First-principles data

r²SCAN-D4//ωB97X-D3(BJ) run on post-reaction complex of the ligand exchange HfCl4 + Zn(C2H5)2 → Hf(C2H5)Cl3 + Zn(C2H5)Cl in the gas phase, S = 0 (remark: not checked against measurements) finished: H_rel (298 K, separated reactants as zero) = -45.7 kJ mol⁻¹
harmonic transition-state theory on RPBE//rev-vdW-DF2 run on dissociation of adsorbed CH3CH(CH3)NCCHNC(CH)CH3 into adsorbed CH3CH(CH3)NCCHNC(C)CH3 and H on the Al/Co-terminated CoAl(110) surface (remark: the program warned about an electronic state) finished: log₁₀ of the forward rate constant kf (s⁻¹) at 200 °C = 5.5, log₁₀ of the forward rate constant kf (s⁻¹) at 300 °C = 6.8, log₁₀ of the forward rate constant kf (s⁻¹) at 400 °C = 7.8
LAK on r²SCAN geometries run on amorphous InGaZnO_x (In/Ga/Zn molar ratio 2/1/1), Zn atom (neighbours O at 1.87, 1.93, 1.96 and 1.99 Å; nearest metal In at 3.05 Å; 3.72 Å from the defect) at interstitial H (charge 0; as H on metal; nearest metals Zn at 1.7 Å, In at 2.1 Å, Zn at 2.6 Å, In at 2.8 Å and In at 3.0 Å) (remark: a learned potential made the glass; the structure isn't a minimum in HSE06; the isotropic part lacks core polarization; this form is never the stable one in HSE06) finished: ⁶⁷Zn Fermi contact coupling constant = -8.3 MHz, zinc-67 principal hyperfine parameter A of smallest magnitude = -5.3 MHz, intermediate-magnitude ⁶⁷Zn A-tensor principal component = -8.4 MHz, largest-magnitude principal component of the zinc-67 hyperfine interaction = -11.2 MHz
r²SCAN+rVV10//rev-vdW-DF2 run on reaction of gaseous Ta(CH3)3Cl2 with 9/4 SiH3CH3(g) to give solid TaSi2, 1/4 SiCl2(g), 21/4 CH4(g) and 3/2 HCl(g) (remark: this method missed its lab check, putting depositions too far uphill) finished: ΔE_rxn (electronic) = -3.15 eV, reaction free energy at 200 °C with each gas at 1 bar = -4.63 eV, reaction free energy at 300 °C with each gas at 1 bar = -4.99 eV, reaction free energy at 400 °C with each gas at 1 bar = -5.34 eV
harmonic transition-state theory on r²SCAN+rVV10//rev-vdW-DF2 run on the reaction SiBrI2* → SiBrI* + I* on Si-terminated C49-TiSi2(021) (axes a < c < b) (remark: the same calculation in rev-vdW-DF2 missed its lab check on barriers; the surface itself rearranges; an adsorbate has partly split; further bonds break past the saddle) finished: log₁₀ of the forward rate constant kf (s⁻¹) at 200 °C = 11.0, log₁₀ of the forward rate constant kf (s⁻¹) at 300 °C = 11.3, log₁₀ of the forward rate constant kf (s⁻¹) at 400 °C = 11.4
HSE06 on r²SCAN geometries run on low-density a-InGaZnO4 model with ρ = 4.75 g·cm⁻³, O atom (bonded to 2 Ga and 1 Zn at 1.85 to 1.93 Å), defect-free, melt-quenched sample 1 (remark: such values missed their lab check; a learned potential made the glass) finished: C_Q(¹⁷O) = 4.66 MHz
transition-state theory on r²SCAN+rVV10 run on otherwise H-covered Si(001)-2×1, reaction SiH2Cl2(g) → SiH2Cl* + Cl* (dissociative adsorption) at the two atoms of one dimer (bare Si and bare Si), 2.36 nm² cell (remark: this method missed its lab check on barriers) finished: decadic logarithm of the rate per available site in 1/s, from the gas phase over the barrier, at 1 Torr and 400 °C = 3.2, decadic logarithm of the rate per available site in 1/s, from the gas phase over the barrier, at 1 Torr and 600 °C = 2.8, decadic logarithm of the rate per available site in 1/s, from the gas phase over the barrier, at 1 Torr and 800 °C = 2.6, decadic logarithm of the rate per available site in 1/s, from the gas phase over the barrier, at 1 Torr and 1000 °C = 2.5, log k (base 10, s⁻¹) referenced to the adsorbed state, T = 400 °C = 11.5, log k (base 10, s⁻¹) referenced to the adsorbed state, T = 600 °C = 11.6
one-shot HSE06 on r²SCAN+rVV10 orbitals and geometries run on freestanding (101)-oriented rutile TiO2 (P42/mnm) film 7 cation layers thick, adsorbate-free (remark: not checked against measurements; these methods wrongly put other TiO2 phases below rutile) finished: total energy minus that of the bulk rutile (P42/mnm) phase = 252.5 meV per cation
HSE06 ΔSCF on r²SCAN+rVV10 geometries run on bare (0001) β-Si3N4, In atom (bonded to 2 C, and to N of the surface) of intact adsorbed InMe3, coverage = 0.67/nm2 (remark: not checked against measurements; the surface is metastable, as it has a lower form; partly dissociated, with a bond stretched by over 18%; at best metastable, as a reacted form is lower) finished: ΔCEBE(In 3d5/2) relative to In bonded to 3 C in gas-phase InMe3 = 0.43 eV
RPBE//r²SCAN+rVV10 run on Al(111) bearing 0.9 terrace I per nm², etch step *AlI + *I → AlI2(g) (the Al is an adatom, and takes I from the terrace), A = 1.10 nm² per surface cell (remark: not checked against measurements; the saddle may be that of another motion) finished: activation energy Ea = 0.02 eV, reverse activation energy from the adsorbed products = 0.25 eV
rev-vdW-DF2 run on cluster of 2 Bi atoms on graphene, minimum-energy configuration found, non-reacted with the surface (remark: the same calculation in r2SCAN+rVV10 missed its lab check) finished: energy released per atom when isolated adatoms aggregate into the cluster (positive if exothermic) = 1.46 eV, energy to remove one atom from the cluster as an isolated adatom = 2.92 eV, per-atom atomization energy of the supported cluster, to free atoms and the bare surface = 1.64 eV
DFT-r2SCAN run on NiAl (nickel monoaluminide) (space group Pm-3m), unsupported (110) film with a thickness of 1.82 nm, made, slab of 9 atomic layers, ordered N adlayer (8.6 atoms/nm²) on the top surface, 300 K, transport along [001], projected onto atomic spheres (remark: the adsorbed layer is unstable against desorbing as molecules) finished: relative contribution of atomic layer 6 from the top (aluminum and nickel) to the ballistic conductance = 10.6 %, relative contribution of atomic layer 7 from the top (aluminum and nickel) to the ballistic conductance = 11.4 %, relative contribution of atomic layer 8 from the top (aluminum and nickel) to the ballistic conductance = 11.5 %, relative contribution of atomic layer 9 from the top (aluminum and nickel) to the ballistic conductance = 12.6 %
r²SCAN+rVV10 run on one Ni atom on free-standing graphene with a six-atom hole (one ring) whose 6 rim atoms are replaced by O, where it lands (remark: this method missed its lab check) finished: out-of-plane distance from the center plane of the sheet = 1.84 Å
DFT-PBEsol run on Ag self-diffusion along the Σ11 (113)[1-10] symmetric tilt grain boundary in fcc Ag (remark: the same calculation in r2SCAN missed its lab check; may depend on the cell's width) finished: activation energy difference relative to bulk diffusion, along the easiest direction = -0.60 eV
PBE0-D3(BJ) run on gas-phase reaction TiCl2(NH2)2 → TiCl(NH2)2 + Cl finished: length of the Ti-Cl bond to the dissociating ligand before dissociation = 2.210 Å, total Wiberg-Mayer bond order to the leaving ligand = 0.93, reciprocal of the compliance constant of the bond that breaks = 228 N/m, Bader charge of the leaving ligand in the reactant = -0.61 e, electronic dissociation energy with fragments kept at their geometries in the reactant = 454 kJ mol⁻¹
HSE06-D3//r²SCAN+rVV10 run on HfCp(NMe2)3 adsorbed on a free monolayer of MoS2, with one top S in 16 missing, associative (non-dissociative) adsorption at 0.72 nm⁻² (remark: not checked against measurements; the gap nearly closes, so it's sensitive to the cell and method) finished: adsorption energy (negative if bound) = -1.19 eV
scalar-relativistic r²SCAN run on Ne–Cs pair (neutral atoms, isolated), lowest state found, a positive value means Cs is the positive end of the dipole finished: dipole moment with the atoms 3.25 Å apart = -0.98 D
r²SCAN on HSE06 geometries run on 4H-silicon carbide, H_i–C_i pair, 4H polytype, charge 0, spin 1/2, about Cs symmetry, nucleus: Si with 4 C at 1.78 to 1.90 Å, 1.78 Å from the atom with the most spin finished: spin-up minus spin-down electron count in the atom's Voronoi cell = 0.029 electrons
DFT-r2SCAN run on NiSi (nickel monosilicide) (space group Pnma), aluminum–oxygen pair, where aluminum replaces silicon and oxygen is displaced from the center of a vacant nickel site,, MnP prototype, 96-site cell, pair distance d = 1.81 Å vs 2.36 Å between their ideal sites, no host neighbors in common, O 2-fold coordinated by Si (remark: not checked against measurements; may include binding to the vacancy beside O) finished: binding energy Eb (positive values indicate an attractive interaction) = 0.330 eV
r²SCAN+rVV10 run on amorphous SiO2 with one OH group to six Si (modelled as Si36O75H6), one HCl molecule, at one cell's bottleneck, centred 0.51 Å from the nearest atom of the undisturbed glass, closest contact H to O 1.60 Å (remark: not checked against measurements; the glass is a bond-switching model; the top is approximate, as no saddle converged) finished: permeation activation energy EP (maximum along the most favorable pathway through the glass, measured from the free gas) = 0.70 eV, energy barrier for diffusion along the easiest path through the glass (highest point minus lowest-energy site) = 1.16 eV, zero-point energy (ZPE) correction to the energy barrier for permeation = 0.06 eV
r²SCAN+rVV10 run on H/Si0.5Ge0.5(100)-(2×1) with two H per dimer (one on each atom), band of the bend of SiH bonded to Ge and two Si (mixed with the bend of SiH bonded to two Ge and Si; 2 modes per cell), A_cell = 1.2 nm² (remark: one random arrangement of the alloy) finished: harmonic frequency ω of the band's lowest-frequency mode = 610 1/cm, highest harmonic frequency in the band = 626 1/cm
DFT-r2SCAN run on amorphous In-Ga oxide (In:Ga = 3:1), nearest metal to an H on metal at an O vacancy holding two H (charge 0) (remark: such values missed their lab check; a learned potential made the glass) finished: gallium-71 quadrupolar coupling magnitude C_Q averaged across 6 sites where the atom is gallium = 21.6 MHz, minimum magnitude of C_Q(⁷¹Ga) over 6 such Ga sites = 12.4 MHz, ⁷¹Ga QCC magnitude (C_Q), max. of 6 sites where the metal is Ga = 34.0 MHz, site-to-site variation (1σ) in the magnitude of the ⁷¹Ga nuclear quadrupole coupling constant C_Q among 6 gallium sites = 10.0 MHz
DFT-r2SCAN run on amorphous In-Ga-Zn oxide (In:Ga:Zn = 2:1:2), In atom (bonded to 5 O and 1 H; to 6 O without the defect; 2.15 Å from the defect) at an O vacancy holding two H (charge +2; as one H on metal and a hydroxyl; the missing O was bonded to 2 In, 1 Ga and 1 Zn; nearest metals Zn at 1.9 Å, In at 2.2 Å, Ga at 2.4 Å, In at 2.6 Å and Zn at 3.2 Å) (remark: such values missed their lab check, which had only other elements; a learned potential made the glass) finished: ¹¹⁵In nuclear quadrupole coupling constant (C_Q) = 217 MHz, ηQ = 0.68
r²SCAN-D4//ωB97X-D3(BJ) run on gas-phase dissociative electron attachment e⁻ + RuCpCl(CO) → RuCl(CO) + Cp⁻ (remark: not checked against measurements; a ground state's spin is unsure) finished: minimum energy thermochemically required for the reaction at 0 K = 2.33 eV
DFT-PBEsol run on rutile TiO2 with 1 La for Ti and 1 Ta for Ti in 16 formula units, lowest arrangement found, stress-free, space group P1, the ideal rutile cell's axes a ≤ b, single domain at 0 K and fixed strain (remark: the same calculation in r2SCAN+rVV10 missed its lab check; the rutile cell is partly reconstructed; the rutile cell can't hold a distortion that may lower it; the cell is polar, so this may be a frozen ferroelectric's response; undoped rutile TiO2 comes out much too soft) finished: smallest principal value of the zero-frequency dielectric tensor = 56.5, second-largest eigenvalue of the total (electronic + ionic) dielectric tensor = 174, maximum static dielectric eigenvalue ε_max = 201
ωB97X-D3(BJ) run on gaseous SrBr2⁺, doublet, cation of: strontium dibromide finished: strontium–bromine distance (centre to ligand) = 2.760 Å, angle Br-Sr-Br = 63 °
scalar-relativistic PBE0 run on an isolated pair of neutral Mg and Co atoms, lowest electronic state found, spin-unrestricted (remark: unlike r2SCAN's) finished: net unpaired electron count at an internuclear distance of 1.6 Å = 3
ωB97X-D3(BJ) run on the reactant complex of the gas-phase protolysis Ru(EtCp)(dmpd) + HCl → Ru(dmpd)Cl + EtCpH, singlet; EtCpH: 1-ethylcyclopentadiene, dmpd: 2,4-dimethylpentadienyl finished: Ru-C internuclear distance for the bond broken in going from reactants to products = 2.18 Å, Mayer bond order of the Ru–C bond broken in the reaction = 2.24, H-Cl internuclear distance for the bond broken in going from reactants to products = 1.31 Å, Mayer bond order of the H–Cl bond broken in the reaction = 0.86, Ru–Cl separation for the bond created by the reaction = 3.83 Å, Mayer bond order of the Ru–Cl bond formed in the reaction = 0.04
transition-state theory on r²SCAN+rVV10 run on amorphous HfO2 with 6.7 OH per nm², reaction O-H* + HfCp2Me2 → O-Hf(C5H5)Me2* + CpH (HfCp2Me2 = bis(cyclopentadienyl)dimethylhafnium) at a full inhibitor layer of acetic acid (bound by AcOH + OH* → C2H3O2* + H2O; 6.7 per nm²), less one molecule per cell,, 1.19 nm² cell, gas at 10 Pa (remark: not checked against measurements; a surface atom is drawn up, over an unknown barrier; from a constrained structure, not a true saddle; one patch of a glass that a learned potential made; with estimated vibrations) finished: log10 of net reaction events per site per second at 150 °C, disregarding competing reactions = -24.1, log10 of net reaction events per site per second at 250 °C, disregarding competing reactions = -20.0, log10 of net reaction events per site per second at 350 °C, disregarding competing reactions = -17.2
ωB97M-V/SMD//B3LYP-D4 with no outer waters run on aqueous species TiOF2(OH)2²⁻, five-coordinate, distorted square pyramid, S = 0 finished: intrinsic atomic orbital (IAO) charge of the Ti atom = 1.45 e, average F ligand charge (IAO) = -0.67 e, average intrinsic atomic orbital (IAO) charge per OH ligand = -0.61 e, IAO charge on the oxo ligand = -0.90 e, partial charge on the most positive H atom from intrinsic atomic orbital analysis = 0.372 e
PBE0-D3(BJ)/SMD//B3LYP-D4 run on aqueous cleavage of the In-O bond of In(OH)2(H2O)-OSn(OH)3 (a cluster model of an oxide of In, Ga, Zn or Sn, such as IGZO or ITO) by H2O2 (keeping its O-O bond), extra explicit waters: 3, etchant: 1 M, path: new group binds to the metal first (remark: this method missed its lab check; the change with temperature is unreliable; the metal has fewer neighbors than in many solids, so may react far more easily than its film; the metal may hold too few waters; ωB97M-V's barriers on metals are below measured ones; forms with a further bridge, which can be much lower, were left out) finished: log10 of the Eyring rate constant per bond (s⁻¹) at 80 °C and 1 M etchant = 7.5
harmonic transition-state theory on optB88-vdW//rev-vdW-DF2 run on SiCl2F2* → SiCl2F* + F* on Ru/Si-terminated RuSi(110) with the CsCl structure (remark: the same calculation in rev-vdW-DF2 missed its lab check on barriers; DFT didn't follow the whole path) finished: log₁₀ of the forward rate constant kf (s⁻¹) at 200 °C = 3.2, log₁₀ of the forward rate constant kf (s⁻¹) at 300 °C = 4.8, log₁₀ of the forward rate constant kf (s⁻¹) at 400 °C = 5.9, log10(k_rev/s⁻¹) at 300 °C, per site at unit coverages = -0.5, log10 of the fraction of gas-phase collisions with the surface that lead to reaction at 300 °C = -7.9